formula, symmetry, system, theory, result
AlB5P5As, Pm, -, DFT-LDA, density of electronic states g(E) within roughly 0.4 eV on either side of the Fermi level 0.066 states/eV per atom
Fe8Co2InSn, I4/mmm, -, r2SCAN+rVV10, density of electronic states g(E) within roughly 0.4 eV on either side of the Fermi level 0.642 states/eV per atom; spin polarisation in the vicinity of the Fermi level -52.77 %; maximum atom-resolved spin moment 2.938 μ_B
Mg8Cu2AlZn, P422, "under uniaxial strain of +1% in the [001] direction, other dimensions fixed", HSE06 hybrid DFT, density of electronic states g(E) within roughly 0.4 eV on either side of the Fermi level 0.316 states/eV per atom
ordered ScNbSn0.75Ge0.25, I4mm, -, HSE12s+SOC, density of electronic states g(E) within roughly 0.4 eV on either side of the Fermi level 0.671 states/eV per atom
VMoSi2Ge2, Cm, -, DFT-LDA, density of electronic states g(E) within roughly 0.4 eV on either side of the Fermi level 0.359 states/eV per atom
MoPt4, I4/m, -, HSE06 hybrid DFT, density of electronic states g(E) within roughly 0.4 eV on either side of the Fermi level 0.656 states/eV per atom
Y3LuGa3B, Cm, -, SG4, density of electronic states g(E) within roughly 0.4 eV on either side of the Fermi level 0.769 states/eV per atom
Eu2PdPtGe6, Amm2, -, PBEsol+U, density of electronic states g(E) within roughly 0.4 eV on either side of the Fermi level 0.328 states/eV per atom; spin polarisation in the vicinity of the Fermi level 3.20 %; maximum atom-resolved spin moment 6.718 μ_B
Zr3RuPt2, P4/mmm, -, DFT (PBEsol), density of electronic states g(E) within roughly 0.4 eV on either side of the Fermi level 0.781 states/eV per atom; maximum phonon frequency at Γ (simulation cell) 222.3 cm-1
Pd3Pt5In4, P-1, -, r2SCAN meta-GGA, density of electronic states g(E) within roughly 0.4 eV on either side of the Fermi level 0.325 states/eV per atom; maximum phonon frequency at Γ (simulation cell) 188.7 cm-1; ΔH_mix relative to Pd2In (C2/m) and Pt2In (C2/m) -22.49 meV/atom
ordered Ba0.5Ca1.5Ag, P4mm, -, HSE06 hybrid DFT, density of electronic states g(E) within roughly 0.4 eV on either side of the Fermi level 0.743 states/eV per atom
PdCu4In, Cmmm, -, vdW-DF2, density of electronic states g(E) within roughly 0.4 eV on either side of the Fermi level 0.349 states/eV per atom
Zr4AgIn, P2/m, -, MN15-L, density of electronic states g(E) within roughly 0.4 eV on either side of the Fermi level 0.890 states/eV per atom
ordered PtS0.5Se1.25Te0.25, P3m1, +0.5% (0001) biaxial strain, r2SCAN+D3(BJ), "density of electronic states g(E) within roughly 0.4 eV on either side of the Fermi level 0.252 states/eV per atom; elastic strain energy 0.543 meV/atom; average in-plane normal stress (+ tensile, − compressive) 0.860 GPa"
Pd9InSb2, P-3m1, under +6.75% shear between [0001] and [1-100], r2SCAN+SOC, density of electronic states g(E) within roughly 0.4 eV on either side of the Fermi level 0.365 states/eV per atom; elastic strain energy 10.19 meV/atom; tangential stress 2.832 GPa
SrTaO3, P4/mbm, -, r2SCAN meta-GGA, density of electronic states g(E) within roughly 0.4 eV on either side of the Fermi level 0.235 states/eV per atom
Co4AlIn2Ge, Pmmm, -, r2SCAN+rVV10, density of electronic states g(E) within roughly 0.4 eV on either side of the Fermi level 0.493 states/eV per atom; spin polarisation in the vicinity of the Fermi level -8.29 %; maximum atom-resolved spin moment 0.885 μ_B
In2AsN, P4/mmm, -, HISS, density of electronic states g(E) within roughly 0.4 eV on either side of the Fermi level 0.277 states/eV per atom; maximum phonon frequency at Γ (simulation cell) 272.4 cm-1
titanium trialuminide, Fmmm, -, rev-vdW-DF2, density of electronic states g(E) within roughly 0.4 eV on either side of the Fermi level 0.470 states/eV per atom
Ti6Mn3TlIn2, Cmmm, -, WC, density of electronic states g(E) within roughly 0.4 eV on either side of the Fermi level 0.631 states/eV per atom
cobalt disilicide, I4/mcm, -, HSE06 hybrid DFT, density of electronic states g(E) within roughly 0.4 eV on either side of the Fermi level 0.244 states/eV per atom; maximum phonon frequency at Γ (simulation cell) 443.8 cm-1
Pt3RhCu2Al6, I4mm, -1% (001) biaxial strain, r2SCAN meta-GGA, "density of electronic states g(E) within roughly 0.4 eV on either side of the Fermi level 0.327 states/eV per atom; elastic strain energy 1.580 meV/atom; average in-plane normal stress (+ tensile, − compressive) -1.736 GPa"
ZnBeAsH, P3m1, -, r2SCAN meta-GGA, density of electronic states g(E) within roughly 0.4 eV on either side of the Fermi level 0.149 states/eV per atom; maximum phonon frequency at Γ (simulation cell) 1621 cm-1
TaPt2S5Te, Cm, -, r2SCAN+D3(BJ)-ATM, density of electronic states g(E) within roughly 0.4 eV on either side of the Fermi level 0.247 states/eV per atom